Au2SbF8 (C2/m) by r2SCAN+rVV10 => states at Fermi level with spin-orbit coupling 0.06 per eV per atom
Ba1 O6 Pt1 Ru1 (P312, trigonal) by r²SCAN => states at Fermi level with spin-orbit coupling 0.40 per eV per atom
Bi3 S6 Si1 (Cmc21, orthorhombic) by r2SCAN+rVV10 => states at Fermi level with spin-orbit coupling 0.30 per eV per atom
double perovskite Ba2MnReO6 by r²SCAN => states at Fermi level with spin-orbit coupling 0.29 per eV per atom